Simulation summary

| compound | symmetry | system | theory | remark | result | experimental value |
|---|---|---|---|---|---|---|
| ZnV2O4 | I41/amd | Pd substituting for Zn, 1 in 4 | DFT-r2SCAN | not the ground state; doubtful: the cells may differ in a second way, such as a distortion that only some of them made, so their differences needn't come from the stated change | density of states within about 0.4 eV of the Fermi level 0.463 states/eV per atom | - |
| Sc6Pd5In | C2/m | - | DFT-r2SCAN | - | density of states within about 0.4 eV of the Fermi level 0.654 states/eV per atom | - |
| hexagonal ditungsten trinitride | - | arsenic-on-nitrogen substitution (3-fold site), sublattice concentration 1/24 | optB88-vdW | - | density of states within about 0.4 eV of the Fermi level 0.339 states/eV per atom | - |
| Zr5Ga2C3 | C2/m | Ti substituting for Zr (site 1 of 3), 1 in 15 | DFT-PBEsol | doubtful: it relaxed to a cell whose proportions differ from the given one's by over 8% | density of states within about 0.4 eV of the Fermi level 0.349 states/eV per atom | - |
| Au6CuInSn8 | P-3m1, trigonal | neutral gold vacancy (next to 1 Au and 6 Sn), cell size N_atoms = 48 | DFT-HSE06 | - | density of states within about 0.4 eV of the Fermi level 0.323 states/eV per atom | - |
| Ti2Ru3Ni2Al3 | P4mm, tetragonal | neutral titanium vacancy (next to 1 Al, 8 Ru and 5 Ti), cell size N_atoms = 40 | HSEsol | - | density of states within about 0.4 eV of the Fermi level 0.291 states/eV per atom | - |
| Hf3Ni2Ge4 | C2/m, monoclinic | - | DFT-HSE06 | - | density of states within about 0.4 eV of the Fermi level 0.312 states/eV per atom | - |
| Pt4S3Se3Te2 | P1, triclinic | arsenic-on-tellurium substitution (site 1 of 2), sublattice concentration 1/4 | r²SCAN+D3(BJ) | - | density of states within about 0.4 eV of the Fermi level 0.269 states/eV per atom | - |
| alpha-tin | - | aluminum substitutional, 6.25% Al substitution | DFT (LDA) | - | density of states within about 0.4 eV of the Fermi level 0.205 states/eV per atom | - |
| Zr4Ni7Ge6 | Im-3m, cubic | antimony-on-germanium substitution, sublattice concentration 1/12 | r²SCAN+SOC | - | density of states within about 0.4 eV of the Fermi level 0.750 states/eV per atom | - |
| Fe4RhNi3 | Pmma, orthorhombic | platinum-on-nickel substitution (site 3 of 3), sublattice concentration 1/12 | DFT-r2SCAN | - | density of states within about 0.4 eV of the Fermi level 0.750 states/eV per atom; spin polarisation near the Fermi level -55.94 %; net spin moment of the cell 56.19 μB; largest spin moment on one atom 3.012 μB | - |
| Fe2Pt3Ni3 | I4_122, tetragonal | neutral nickel vacancy (next to 4 Fe, 4 Ni and 4 Pt), cell size N_atoms = 32 | DFT-PBEsol | - | density of states within about 0.4 eV of the Fermi level 0.932 states/eV per atom; spin polarisation near the Fermi level -49.67 %; net spin moment of the cell 36.85 μB; largest spin moment on one atom 3.123 μB | - |
| YPd5Si | P4/mmm, tetragonal | - | DFT-r2SCAN | - | density of states within about 0.4 eV of the Fermi level 0.163 states/eV per atom | - |
| Ti6CSb | R-3, rhombohedral | - | MS-B86bl | - | density of states within about 0.4 eV of the Fermi level 0.754 states/eV per atom | - |
| SrRuCuO5 | C2/c | neutral Cu vacancy, 32-atom cell | optPBE-vdW | - | density of states within about 0.4 eV of the Fermi level 0.626 states/eV per atom | - |
| CrFe2AlB4 | Pmmm | Ge substituting for Al, 1 in 4 | WC | - | density of states within about 0.4 eV of the Fermi level 0.523 states/eV per atom; spin polarisation near the Fermi level 3.82 %; net spin moment of the cell 11.75 μB; largest spin moment on one atom 1.280 μB | - |
| La4YSn3 | I4/mcm, tetragonal | - | DFT-PBEsol | - | density of states within about 0.4 eV of the Fermi level 1.057 states/eV per atom; shear modulus (Hill average) 25.02 GPa; Young's modulus (Hill average) 65.25 GPa; elastic constant C11 112.1 GPa; elastic constant C12 39.02 GPa; elastic constant C13 31.79 GPa | - |
| V3Mo3Sn2 | R32, rhombohedral | neutral molybdenum on the tin site, cell size N_atoms = 32 | mBEEF | - | density of states within about 0.4 eV of the Fermi level 0.619 states/eV per atom | - |
| U3RuRh2Sn3 | P-6 | - | DFT-r2SCAN | - | density of states within about 0.4 eV of the Fermi level 0.941 states/eV per atom; spin polarisation near the Fermi level 55.36 %; largest spin moment on one atom 2.130 μB | - |
| MoPt3Pd3 | P63/m | - | DFT-HSE06 | - | density of states within about 0.4 eV of the Fermi level 0.525 states/eV per atom | - |
| Mn3Si | Fm-3m | - | DFT-PBEsol | doubtful | density of states within about 0.4 eV of the Fermi level 0.962 states/eV per atom; spin polarisation near the Fermi level 64.68 %; largest spin moment on one atom 2.208 μB | ordered moment = 0.19 μB (DO3, for Mn, A,C site) |
| LaTa6Sn6 | P6/mmm | neutral Sn vacancy (site 3 of 3), 26-atom cell | DFT-HSE06 | - | density of states within about 0.4 eV of the Fermi level 0.335 states/eV per atom | - |
| Sn5HgSe6 | C2/m, monoclinic | neutral tin vacancy (site 1 of 3), cell size N_atoms = 36 | DFT-HSE06 | - | density of states within about 0.4 eV of the Fermi level 0.268 states/eV per atom | - |
| Co2B (dicobalt boride) | I4/mcm, tetragonal | silicon-on-cobalt substitution, 6.25% Si substitution | DFT-r2SCAN | - | density of states within about 0.4 eV of the Fermi level 0.643 states/eV per atom; spin polarisation near the Fermi level -56.48 %; net spin moment of the cell 16.91 μB; largest spin moment on one atom 1.519 μB | - |
| Pt7Cu | Fm-3m | - | DFT-PBEsol | - | density of states within about 0.4 eV of the Fermi level 1.168 states/eV per atom | - |
| LaAg3Al2 | P6/mmm | In substituting for Al, 1 in 12 | DFT-PBEsol | - | density of states within about 0.4 eV of the Fermi level 0.577 states/eV per atom | - |
| In4Ga3As2Sb5 | P1, triclinic | neutral antimony on the gallium site (next to 3 As and 3 Sb), cell size N_atoms = 28 | DFT-HSE06 | - | density of states within about 0.4 eV of the Fermi level 0.424 states/eV per atom | - |
| Ta3Nb2C2N3 | P3m1, trigonal | ruthenium-on-tantalum substitution (site 1 of 3), sublattice concentration 1/12 | SOGGA11 | - | density of states within about 0.4 eV of the Fermi level 0.341 states/eV per atom | - |
| SrLaO4 | C2/m, monoclinic | - | DFT (LDA) | - | density of states within about 0.4 eV of the Fermi level 0.863 states/eV per atom | - |
| ScIrO4 | P21/c | Pd substituting for Ir, 1 in 8 | BLYP | - | density of states within about 0.4 eV of the Fermi level 0.569 states/eV per atom | - |
| Ta2Nb4MoC7 | R-3m | B substituting for C (site 2 of 4), 14.3% B | SOGGA | - | density of states within about 0.4 eV of the Fermi level 0.394 states/eV per atom | - |
| Pt3In2 | P6_3/mmc, hexagonal | rhodium-on-platinum substitution, sublattice concentration 1/24 | DFT-r2SCAN | - | density of states within about 0.4 eV of the Fermi level 0.272 states/eV per atom | - |